DFT results

Formula & Symmetry & System & Functional & Mean distance from B to 4 As neighbours (for the defect's B, 64-site cell, one k-point) [Å] \\
\hline
zinc-blende gallium arsenide & F$\bar{4}$3m & B-on-Ga substitution, T$_d$ configuration in charge state 0 & HSE06 at r2SCAN's lattice & 2.168 \\